First-principles data

r2SCAN predicts that ZnTi$_2$N MAX phase has a weighted surface energy γ̄ (Wulff shape) of 1.94 J m⁻², a fraction of the Wulff shape covered by the predominant {hkl} family of 46.1 %, a Wulff shape flatness of 1, an elongation of the Wulff shape of 1.15, an ECS sphericity of 0.94 and an E$_f$ of a 5 nm nanoparticle of -0.937 eV atom⁻¹.
r2SCAN+rVV10 gives MgSc$_2$O in P6$_3$/mmc, hexagonal a weighted surface energy γ̄ (Wulff shape) of 1.26 J m⁻², a fraction of the Wulff shape covered by the predominant {hkl} family of 55 %, a Wulff shape flatness of 1, an elongation of the Wulff shape of 1.09, an ECS sphericity of 0.96 and an E$_f$ of a 5 nm nanoparticle of -1.425 eV atom⁻¹.
r2SCAN+rVV10 gives ordered HgTe$_{0.25}$Se$_{0.75}$ in I$\bar{4}$2m, tetragonal a weighted surface energy γ̄ (Wulff shape) of 0.287 J m⁻², a fraction of the Wulff shape covered by the predominant {hkl} family of 40 %, a Wulff shape flatness of 1.23, an elongation of the Wulff shape of 1, an ECS sphericity of 0.93 and an E$_f$ of a 5 nm nanoparticle of -0.137 eV atom⁻¹.
r2SCAN+rVV10 gives ordered Ga$_{0.5}$Al$_{0.5}$Bi in I$\bar{4}$2d, tetragonal (face: (2 1 8)) a weighted surface energy γ̄ (Wulff shape) of 0.57 J m⁻², a Wulff shape flatness of 1, an elongation of the Wulff shape of 1.05, an ECS sphericity of 0.94 and an E$_f$ of a 5 nm nanoparticle of 0.162 eV atom⁻¹.
LDA predicts that Ca2Zn12Al5 in R-3m has a weighted surface energy γ̄ (Wulff shape) of 1.048 J m⁻², a fraction of the Wulff shape covered by the predominant {hkl} family of 30 %, a Wulff shape flatness of 1, an elongation of the Wulff shape of 1.05, an ECS sphericity of 0.96 and an E$_f$ of a 5 nm nanoparticle of -0.056 eV atom⁻¹.
PBEsol predicts that Ti2Sn in P63/mmc has a weighted surface energy γ̄ (Wulff shape) of 1.646 J m⁻², a fraction of the Wulff shape covered by the predominant {hkl} family of 48 %, a Wulff shape flatness of 1, an elongation of the Wulff shape of 1.05, an ECS sphericity of 0.94 and an E$_f$ of a 5 nm nanoparticle of -0.155 eV atom⁻¹.
r2SCAN predicts that GdNi2Sn in P63/mmc has a weighted surface energy γ̄ (Wulff shape) of 1.357 J m⁻², a fraction of the Wulff shape covered by the predominant {hkl} family of 46 %, a Wulff shape flatness of 1.19, an elongation of the Wulff shape of 1, an ECS sphericity of 0.95 and an E$_f$ of a 5 nm nanoparticle of -0.277 eV atom⁻¹.
r2SCAN predicts that Pt$_5$Mn$_2$Ge in Cmmm, orthorhombic has a weighted surface energy γ̄ (Wulff shape) of 1.58 J m⁻², a Wulff shape flatness of 1.008, an elongation of the Wulff shape of 1.02, an ECS sphericity of 0.92 and an E$_f$ of a 5 nm nanoparticle of -0.385 eV atom⁻¹.
r2SCAN predicts that CrB-type tantalum monoboride has a weighted surface energy γ̄ (Wulff shape) of 3.478 J m⁻², a fraction of the Wulff shape covered by the predominant {hkl} family of 41 %, a Wulff shape flatness of 1.03, an elongation of the Wulff shape of 1.07, an ECS sphericity of 0.95 and an E$_f$ of a 5 nm nanoparticle of -0.576 eV atom⁻¹.
r2SCAN predicts that RhNb$_8$ in R$\bar{3}$, rhombohedral has a weighted surface energy γ̄ (Wulff shape) of 2.42 J m⁻², a fraction of the Wulff shape covered by the predominant {hkl} family of 31.3 %, a Wulff shape flatness of 1, an elongation of the Wulff shape of 1.01, an ECS sphericity of 0.96 and an E$_f$ of a 5 nm nanoparticle of 0.197 eV atom⁻¹.
PBEsol predicts that Zr$_2$GeAsTe$_2$ in P$\bar{4}$m2, tetragonal has a weighted surface energy γ̄ (Wulff shape) of 0.46 J m⁻², a fraction of the Wulff shape covered by the predominant {hkl} family of 65 %, a Wulff shape flatness of 4.06, an elongation of the Wulff shape of 1, an ECS sphericity of 0.67 and an E$_f$ of a 5 nm nanoparticle of -0.796 eV atom⁻¹.
r2SCAN gives In$_3$Se$_2$S$_2$ in C2/m, monoclinic a weighted surface energy γ̄ (Wulff shape) of 0.24 J m⁻², a fraction of the Wulff shape covered by the predominant {hkl} family of 40 %, a Wulff shape flatness of 1.51, an elongation of the Wulff shape of 1.13, an ECS sphericity of 0.84 and an E$_f$ of a 5 nm nanoparticle of -0.626 eV atom⁻¹.
r2SCAN+rVV10 gives PtLa$_3$Si$_3$ in Imm2, orthorhombic a weighted surface energy γ̄ (Wulff shape) of 1.02 J m⁻², a fraction of the Wulff shape covered by the predominant {hkl} family of 43 %, a Wulff shape flatness of 1.27, an elongation of the Wulff shape of 1.12, an ECS sphericity of 0.89 and an E$_f$ of a 5 nm nanoparticle of -0.723 eV atom⁻¹.
r2SCAN+rVV10 predicts that MoZrN in P4/nmm, tetragonal has a weighted surface energy γ̄ (Wulff shape) of 2.20 J m⁻², a fraction of the Wulff shape covered by the predominant {hkl} family of 51 %, a Wulff shape flatness of 1.33, an elongation of the Wulff shape of 1, an ECS sphericity of 0.82 and an E$_f$ of a 5 nm nanoparticle of -1.059 eV atom⁻¹.
r2SCAN gives GdBiS3 in Pnma (remark: with most of the surface rearranged) a weighted surface energy γ̄ (Wulff shape) of 0.38 J m⁻², a fraction of the Wulff shape covered by the predominant {hkl} family of 52 %, a Wulff shape flatness of 1.06, an elongation of the Wulff shape of 1.65, an ECS sphericity of 0.86 and an E$_f$ of a 5 nm nanoparticle of -1.274 eV atom⁻¹.
r2SCAN predicts that HfGd$_2$N$_3$ in C2/m, monoclinic has a weighted surface energy γ̄ (Wulff shape) of 1.22 J m⁻², a Wulff shape flatness of 1.01, an elongation of the Wulff shape of 1.01, an ECS sphericity of 0.81 and an E$_f$ of a 5 nm nanoparticle of -1.705 eV atom⁻¹.